Simulation summary

L12 Pt3Pb in Pm-3m; isotropic Eliashberg theory in r2SCAN; r2SCAN superconducting transition temperature from isotropic Eliashberg theory: 0.0 K
LaAuCd in P-62m; isotropic Eliashberg theory in r2SCAN; r2SCAN superconducting transition temperature from isotropic Eliashberg theory: 1.2 K